Calculated properties

Crystal	Symmetry	Case	experiment	Method	Remark	Result
ordered CuBr0.5Cl0.5	#166	-	-	r²SCAN	-	volume 17.8 Å³ per atom
PbInBSe4	I-4	-	-	r2SCAN+rVV10	-	net magnetic moment 0.00 μB per atom
CaAsO2Cl	#11	-	-	r2SCAN with independent particles and HSE06's gap	-	electronic permittivity by independent particles 3.49; Abbe number 33.7; spread of the onset of absorption between polarisations 0.27 eV; absorption coefficient at 589 nm 0.00 per μm
Th3C2Te	#164	-	-	PBEsol	-	volume 22.3 Å³ per atom
NdPtSiF	#129	-	-	r²SCAN	-	density 9.24 g/cm³; energy above competing phases 197 meV/atom; states at Fermi level 0.48 per eV per atom
Br5Cl	#5	-	-	r2SCAN+D4	-	volume 32.2 Å³ per atom
LiBaP	P63/mmc	-	-	HSE06	-	calculated band gap 1.69 eV
BaHg2CdZn	P4/nmm	-	-	r²SCAN	-	density 8.87 g/cm³; energy above competing phases 37 meV/atom; cohesive energy 1.47 eV/atom; states at Fermi level 0.62 per eV per atom
BaSrB4C4	#83	-	-	HSE06	-	calculated band gap 0.16 eV
Sr2Au2O5	P42/m	-	-	HSE06	-	calculated least direct gap 0.75 eV
K2Be2O3	#199	gap: G0W0	-	the Bethe-Salpeter equation (on r2SCAN's bands)	-	binding energy of the lowest singlet exciton by the Bethe-Salpeter equation 0.999 eV; height of the first bright exciton above the lowest singlet 447 meV; separation of the lowest singlet from the first that isn't dark 447 meV; height of the lowest singlet exciton above the lowest triplet 105.9 meV
ZnAlPS	R3m	-	-	r²SCAN	-	volume 20.1 Å³ per atom
half-Heusler TiRuSb	#216	-	-	r²SCAN	-	volume 19.2 Å³ per atom
LuIr2	Fd-3m	-	-	r2SCAN, for the best-conducting or the mean polarisation	above a zero of ε1 at 0.38 eV that is too damped to count	energy of the lowest plasmon for the best-conducting or the mean polarisation 15.72 eV
NiSbS	P213	-	-	r2SCAN, for the best-conducting or the mean polarisation	-	energy of the lowest plasmon for the best-conducting or the mean polarisation 6.17 eV
Sr4GeS5	#11	-	-	r2SCAN+rVV10	-	density-of-states mass of the electrons 2.23 mₑ; electron mass in the lightest direction 0.12 mₑ; electrons' distance to the next band at their edge 1.09 eV; density-of-states mass of the holes 2.15 mₑ; hole mass in the lightest direction 0.19 mₑ; holes' distance to the next band at their edge 1.30 eV
thallium tetrachloroaurate	#15	-	-	r²SCAN	-	mean electron effective mass 3.90 electron masses
corundum-type In2O3	R-3c	-	band gap = 3.0 eV (corundum type, approximate)	r²SCAN	-	calculated band gap 1.80 eV
LaPbSbTe	#123	-	-	r2SCAN+rVV10	-	net magnetic moment 0.00 μB per atom
CsLiTe	Pmma	-	-	r2SCAN+rVV10	-	net magnetic moment 0.00 μB per atom
ScZn3P3	#160	-	-	r²SCAN	without LO-TO splitting	highest zone-center phonon frequency 374 cm⁻¹
calcium titanate	#161	temperature: 300	-	r²SCAN	-	lattice thermal conductivity in its best direction at 300 K by the Boltzmann equation in r2SCAN 5.28 W/(m K); lattice thermal conductivity in its worst direction at 300 K by the Boltzmann equation in r2SCAN 4.91 W/(m K); ratio of the best direction's lattice thermal conductivity to the worst's at 300 K by the Boltzmann equation in r2SCAN 1.07; mean lattice thermal conductivity with one isotope of each element at 300 K by the Boltzmann equation in r2SCAN 5.05 W/(m K); mean width of the phonons, as a share of their frequency, at 300 K by the Boltzmann equation in r2SCAN 3.4 %; share of the lattice thermal conductivity that is tunnelling between modes at 300 K by the Boltzmann equation in r2SCAN 17 %
half-Heusler TaFeSb	#216	-	-	r²SCAN	-	formation energy -0.19 eV per atom
magnesium indium sulfide	#227	-	-	r²SCAN	-	net magnetic moment 0.00 μB per atom